Computed values

| formula | case | functional | remark | distance from the attacked Si to the molecule's O [Å] |
|---|---|---|---|---|
| amorphous hydrogenated silicon carbonitride (a-SiCN:H) containing 39 at.% hydrogen (Si36N22C28H54 model) | reaction Si-H + H2O → Si-OH + H2 of one molecule with one Si-H bond, at one 1.49 Å bond picked as typical, with the attacked Si bonded to 1 H and 3 C, and the leaving H to 1 Si, in the product | r²SCAN+rVV10 | the glass is a bond-switching model | 1.66 |
| hydrogenated amorphous silicon carbide (SiC:H) with 42% H (modelled as Si40C44H60) | reaction Si-H + H2O → Si-OH + H2 of one molecule with one Si-H bond, at one 1.48 Å bond picked as typical, with the attacked Si bonded to H at 1.48, C at 1.85, C at 1.87 and C at 1.89 Å, and the leaving H to 1 Si, in the product | r²SCAN+rVV10 | the glass is a bond-switching model | 1.66 |
| amorphous SiO2 with one OH group to six Si (modelled as Si36O75H6) | reaction Si-OH + H2O → Si-OH + H2O of one molecule with one Si-OH bond, at one 1.6 Å bond picked as typical, with the attacked Si bonded to 4 O, and the leaving O to 1 H and 1 Si at an angle of 126° to the bond, in the product | r²SCAN+rVV10 | the glass is a bond-switching model | 1.60 |
| methylated silica glass (SiCOH) with three Si atoms for every two methyl groups (simulation cell Si27C18O45H54) | reaction Si-CH3 + H2O → Si-OH + CH4 of one molecule with one Si-CH3 bond, product configuration for a single 1.83 Å bond chosen for a low saddle-point energy, initial neighbours 3 O and 1 C for the attacked Si, 3 H and 1 Si for the leaving C, angles to the bond at the latter 110°, 111° and 113° | r²SCAN+rVV10 | the glass is a bond-switching model | 1.61 |
| Si44N62H26 supercell representing amorphous SiN:H with 20 at% H | reaction Si-H + H2O → Si-OH + H2 of one molecule with one Si-H bond, at one 1.49 Å bond picked for a low transition state, with the attacked Si bonded to 1 H and 3 N, and the leaving H to 1 Si, in the product | r²SCAN+rVV10 | the glass is a bond-switching model | 1.66 |